Simulation summary

Measurements on CuGaO2 (phase not stated) find an optical gap of 3.6 eV (direct absorption edge, at F and L points). GW (G0W0@PBEsol) gives 2H delafossite CuGaO$_{2}$ a calculated band gap of 2.15 eV.
DD-RSH-CAM gives BiCrCl$_{6}$ (space group C2, #5) a calculated band gap of 4.70 eV.
r2SCAN meta-GGA gives Cu$_{2}$TlAlSe$_{4}$ (space group Ama2, #40) a calculated band gap of 0.00 eV.
TASK gives InGa$_{4}$P$_{2}$As$_{3}$ (space group Imm2, #44) ((001) biaxial strain, ε = -4.5%) a calculated band gap of 1.64 eV.
r2SCAN meta-GGA gives Y$_{2}$TaCo$_{2}$ (space group Immm, #71) ((001) biaxial strain, ε = +1.5%) a calculated band gap of 0.00 eV.
PBE0 predicts that Li3NbS2Se2 (space group Cc) (remark: doubtful: a label or description may not fit the structure that was computed) has a calculated band gap of 4.12 eV.
HSE06 hybrid DFT gives Y$_{4}$PAsSb$_{2}$ (space group P2/m, #10) a calculated band gap of 0.00 eV.
r2SCAN meta-GGA gives Mg$_{3}$Sn$_{5}$ (space group Pmmm, #47) (lattice parameters set to In$_{3}$Sn$_{5}$ values) a calculated band gap of 0.00 eV.
DFT-LDA gives SrCd$_{2}$As$_{2}$ (space group P$\bar{3}$m1, #164) (-0.8% [0001] uniaxial strain) a calculated band gap of 0.00 eV.
r2SCAN meta-GGA predicts that PtPdNi$_{2}$SiGe$_{3}$ (space group Pm, #6) (-2.4% [001] uniaxial strain) has a calculated band gap of 0.00 eV.
optB88-vdW predicts that Ge$_{2}$Ga$_{2}$Te$_{5}$ (space group P$\bar{3}$m1, #164) ((0001) biaxial strain, ε = +0.5%) has a calculated band gap of 0.00 eV.
HSE06 hybrid DFT predicts that Y$_{2}$CrMoCSi$_{2}$ (space group Cm, #8) has a calculated band gap of 0.00 eV.
HSE12s gives ZrTeS$_{2}$ (space group Pm, #6) ((001) biaxial strain, ε = +3%) a calculated band gap of 0.93 eV.
r2SCAN+rVV10 predicts that In$_{3}$GaN$_{3}$Sb (space group P3m1, #156) (+1% [0001] uniaxial strain) has a calculated band gap of 0.00 eV.
rVV10 predicts that Hf4ZrSSe9 (space group P3m1) has a calculated band gap of 0.40 eV.
vdW-DF2 predicts that Zr$_{2}$B$_{3}$ (space group Cmcm, #63) ([001] axis strained by +2%, remaining dimensions unchanged) has a calculated band gap of 0.00 eV.
r2SCAN+rVV10 predicts that Mo$_{3}$PbO$_{8}$ (space group Immm, #71) has a calculated band gap of 0.00 eV.
PBEsol+DMFT predicts that CoPt3 (space group I4/mmm) has a calculated band gap of 0.00 eV.
DFT (PBEsol) gives La$_{2}$Ir$_{3}$Pd$_{4}$ (space group Fmmm, #69) a calculated band gap of 0.00 eV.
DFT-LDA predicts that GaSbSe (space group Cm, #8) (under 2 GPa) has a calculated band gap of 0.92 eV.
WC predicts that Pb$_{4}$SnSTe$_{4}$ (space group R$\bar{3}$m, #166) has a calculated band gap of 0.39 eV.
HSE06+D3 predicts that C$_{6}$Cl$_{2}$N$_{4}$S$_{2}$ (space group P2$_{1}$/c, #14) (under 6 GPa) has a calculated band gap of 1.32 eV.
When AsS (realgar, P21/c) is measured, the band gap is 2.5 eV. rev-vdW-DF2 predicts that AsS (space group C2/m, #12) has a calculated band gap of 0.00 eV.
DFT (PBEsol) predicts that Ca2HfBiO6 (space group R3, no. 146) (+3% strain along the [1-100] axis, no transverse cell relaxation) has a calculated band gap of 0.00 eV.
HSE06 hybrid DFT gives PbSrAsBr (space group R3m, #160) (lattice parameters set to PbSrPBr values) a calculated band gap of 1.87 eV.
r2SCAN meta-GGA gives In3Al2N2P3 (space group R3m) (-2% biaxial strain in the (0001) plane) a calculated band gap of 0.00 eV.
Measurements on Bi2Te3 (phase not stated) find a band gap of 0.13 eV (single crystal, 298 K, indirect, from absorption edge shape, optical transmission). rVV10 gives Bi$_{2}$Te$_{3}$ (space group C2, #5) a calculated band gap of 0.35 eV.
HSE06 hybrid DFT predicts that Cd$_{3}$Zn$_{2}$S$_{5}$ (space group I$\bar{4}$m2, #119) has a calculated band gap of 2.52 eV.
r2SCAN meta-GGA gives CaTiGe$_{2}$O$_{7}$ (space group C2, #5) ((001) biaxial strain, ε = +1%) a calculated band gap of 3.57 eV.
HSE06 hybrid DFT gives Ti4NiAg (space group P4/mmm) (-2% biaxial strain in the (110) plane) a calculated band gap of 0.00 eV.
rSCAN predicts that Hf$_{3}$Zr$_{2}$RuN$_{6}$ (space group P3m1, #156) has a calculated band gap of 0.00 eV.
LAK predicts that Co4AuSn5 (space group P4/mmm) has a calculated band gap of 0.00 eV.